DFT results

1. baddeleyite-type ScOF, (001) in-plane biaxial strain of +2%, no out-of-plane cell relaxation: PBEsol (remark: doubtful) hole effective mass m<sub>h</sub>* harmonically averaged over directions 1.593 m₀
2. Rb<sub>2</sub>PdH<sub>6</sub> (Fm-3m, No. 225), (001) in-plane biaxial strain of +1%, no out-of-plane cell relaxation: r²SCAN (remark: doubtful) hole effective mass m<sub>h</sub>* harmonically averaged over directions 4.080 m₀
3. MgZn<sub>3</sub>STe<sub>3</sub> (Amm2, No. 38): AM05 hole effective mass m<sub>h</sub>* harmonically averaged over directions 0.244 m₀
4. TiSi3O8 (P2/m), +0.5% biaxial strain in the (001) plane: PBEsol hole effective mass m<sub>h</sub>* harmonically averaged over directions 1.520 m₀, E<sub>strained</sub> − E<sub>unstrained</sub> 0.608 meV/atom, mean in-plane normal stress in the tension-positive convention 2.441 GPa
5. C<sub>15</sub>H<sub>10</sub>O<sub>2</sub> (P-1, No. 2): r2SCAN-L hole effective mass m<sub>h</sub>* harmonically averaged over directions 2.466 m₀
6. ordered Si<sub>0.5</sub>Ge<sub>0.5</sub> (P-6m2, No. 187): GLLB-SC hole effective mass m<sub>h</sub>* harmonically averaged over directions 0.200 m₀
7. Si2H2Cl4 (P21/c), +1% uniaxial strain along [001]: MS-PBEl (remark: doubtful) hole effective mass m<sub>h</sub>* harmonically averaged over directions 7.337 m₀
8. Rb<sub>2</sub>CsNbO<sub>4</sub> (I-42m, No. 121), +4.5% shear deformation between [001] and [100]: r²SCAN (remark: doubtful) hole effective mass m<sub>h</sub>* harmonically averaged over directions 3.007 m₀
9. Y2TeO6 (I-42m): PBEsol (remark: doubtful: two programs disagree under PBEsol) hole effective mass m<sub>h</sub>* harmonically averaged over directions 2.002 m₀
10. γ-Ba<sub>4</sub>Ta<sub>2</sub>O<sub>9</sub> (P6<sub>3</sub>/m, No. 176), at 12 GPa: PBEsol (remark: doubtful) hole effective mass m<sub>h</sub>* harmonically averaged over directions 2.020 m₀
11. LaAlTiO<sub>5</sub> (C2/c, No. 15), biaxially strained by -3% in the (001) plane: r²SCAN hole effective mass m<sub>h</sub>* harmonically averaged over directions 2.864 m₀, E<sub>strained</sub> − E<sub>unstrained</sub> 20.48 meV/atom, mean in-plane normal stress in the tension-positive convention -8.801 GPa
12. B1 BaO, +4.5% shear deformation between [001] and [110]: PBEsol (remark: doubtful) hole effective mass m<sub>h</sub>* harmonically averaged over directions 0.976 m₀
13. Li<sub>2</sub>RaGeSe<sub>4</sub> (I-42m, No. 121), -0.8% strain applied along the [100] axis: SOGGA hole effective mass m<sub>h</sub>* harmonically averaged over directions 0.725 m₀, E<sub>strained</sub> − E<sub>unstrained</sub> 0.240 meV/atom, uniaxial stress (tension positive) -0.349 GPa
14. Rn (P63/mmc): LDA hole effective mass m<sub>h</sub>* harmonically averaged over directions 0.819 m₀
15. NaAgGa<sub>2</sub>Se<sub>4</sub> (I-42m, No. 121): r²SCAN (remark: doubtful) hole effective mass m<sub>h</sub>* harmonically averaged over directions 0.854 m₀
16. BaAgAlF<sub>6</sub> (P312, No. 149), at 1.5 GPa: AM05 (remark: doubtful) hole effective mass m<sub>h</sub>* harmonically averaged over directions 7.394 m₀